{"formula": "NaAuPbSe2", "sg": "P2/c", "xc": "OFR2", "ΔEf [eV atom⁻¹]": -0.61}
{"formula": "AuHfZnZr", "sg": "P4mm", "xc": "optB88-vdW", "ΔEf [eV atom⁻¹]": -0.38}
{"formula": "S4Te2Ti3", "sg": "P-3m1", "xc": "HSE06 hybrid DFT", "remark": "doubtful: it includes the strain energy of another functional's geometry", "ΔEf [eV atom⁻¹]": -1.24}
{"formula": "Mo2S8VW", "sg": "P-6m2", "xc": "HSE06+D3(BJ)", "ΔEf [eV atom⁻¹]": -1.08}
{"formula": "AgCuGeHgS3Te", "sg": "P1", "xc": "r2SCAN meta-GGA", "ΔEf [eV atom⁻¹]": -0.28}
{"formula": "Ag2Br4Co", "sg": "I-42m", "xc": "HSE06 hybrid DFT", "ΔEf [eV atom⁻¹]": -0.78}
{"formula": "Ga2NaRbSi2", "sg": "P4mm", "xc": "DFT (PBEsol)", "ΔEf [eV atom⁻¹]": -0.03}
{"formula": "AgMgZr", "sg": "P6_3/mmc", "xc": "PET-MAD-S 1.6 (machine-learned potential)", "ΔEf [eV atom⁻¹]": -0.07}
{"formula": "ZnHgSe2", "sg": "Cmmm", "xc": "PET-MAD-S 1.6 (machine-learned potential)", "ΔEf [eV atom⁻¹]": -0.50}
{"formula": "AgAuSn", "sg": "Imm2", "xc": "vdW-DF3-opt2", "remark": "doubtful: it includes the strain energy of another functional's geometry", "ΔEf [eV atom⁻¹]": -0.05}
{"formula": "IrO4Ru", "sg": "Cmmm", "case": "(1+1) SL", "xc": "r2SCAN meta-GGA", "ΔEf [eV atom⁻¹]": -1.08}
{"formula": "Li2LuYSe4", "sg": "P2/m", "xc": "DFT (PBEsol)", "ΔEf [eV atom⁻¹]": -1.69}
{"formula": "MgZnTe2", "sg": "R3m", "xc": "PBEsol+D3", "remark": "doubtful: it includes the strain energy of another functional's geometry", "ΔEf [eV atom⁻¹]": -0.55}
{"formula": "MgTiSe3", "sg": "R-3", "xc": "PET-OMat-S (machine-learned potential)", "ΔEf [eV atom⁻¹]": -1.07}
{"formula": "SrMg3Pd2", "sg": "P6/mmm", "xc": "OFR2", "ΔEf [eV atom⁻¹]": -0.47}
{"formula": "HfN4NbZr2", "sg": "I4/mmm", "xc": "PET-OMat-S (machine-learned potential)", "ΔEf [eV atom⁻¹]": -1.60}
{"formula": "AsGa4N2Sb", "sg": "P3m1", "xc": "DFT (PBEsol)", "ΔEf [eV atom⁻¹]": -0.12}
{"formula": "Ca2O4Zr", "sg": "Pbam", "xc": "DFT (PBEsol)", "ΔEf [eV atom⁻¹]": -3.30}
{"formula": "RbPbTlBr6", "sg": "P312", "xc": "r2SCAN+rVV10", "ΔEf [eV atom⁻¹]": -1.24}
{"formula": "Al5Cu4Pt", "sg": "P4/mmm", "xc": "WC", "remark": "doubtful: it includes the strain energy of another functional's geometry", "ΔEf [eV atom⁻¹]": -0.34}
{"formula": "Mo4AuC2As", "sg": "P-6m2", "xc": "SCAN", "ΔEf [eV atom⁻¹]": -0.01}
{"formula": "Pt5Cd", "sg": "Cmmm", "xc": "PET-OMAD-S (machine-learned potential)", "ΔEf [eV atom⁻¹]": -0.12}
{"formula": "AgBr4Cs5", "sg": "I4/mmm", "xc": "r2SCAN+D4", "ΔEf [eV atom⁻¹]": -1.67}
{"formula": "ordered Cs1.5Li1.5Sb", "sg": "R-3m", "xc": "MACE-MPA-0 (machine-learned potential)", "ΔEf [eV atom⁻¹]": -0.47}
{"formula": "RbBeBr2Cl", "sg": "Cmc21", "xc": "r2SCAN+D3(BJ)", "remark": "doubtful: it includes the strain energy of another functional's geometry", "ΔEf [eV atom⁻¹]": -1.79}
{"formula": "As3In4N", "sg": "Pmm2", "xc": "vdW-DF-cx", "ΔEf [eV atom⁻¹]": -0.09}
{"formula": "AsGa4NP2", "sg": "R3m", "xc": "DFT-LDA", "remark": "doubtful: it includes the strain energy of another functional's geometry", "ΔEf [eV atom⁻¹]": -0.27}
{"formula": "Cu4OS3", "sg": "I-42m", "xc": "HSE06 hybrid DFT", "ΔEf [eV atom⁻¹]": -0.14}
{"formula": "inverse spinel Mg2SnO4", "sg": "Imma", "xc": "DFT (PBEsol)", "ΔEf [eV atom⁻¹]": -2.34}
{"formula": "Al4As4CdSe", "sg": "R3m", "xc": "r2SCAN+D3(BJ)", "remark": "doubtful: it includes the strain energy of another functional's geometry", "ΔEf [eV atom⁻¹]": -0.62}
{"formula": "Sc2H2IBr3", "sg": "P3m1", "xc": "DFT-LDA", "ΔEf [eV atom⁻¹]": -1.74}
{"formula": "Ba3OS2", "sg": "P-3m1", "xc": "DFT (PBEsol)", "ΔEf [eV atom⁻¹]": -2.24}